Simulation summary

Task: estimate the HSE06-D3(BJ)//r2SCAN+rVV10 with a CCSD(T) cluster correction result for the etch step (*Ge)SiHCl2 → *GeH + SiCl2(g) (SiCl2 leaving) on Ge(111), with one H on each top Ge atom (1.25 nm² cell) (remark: r2SCAN+rVV10 missed its lab check on desorption).
Answer: energy of reaction to form the isolated products 2.15 eV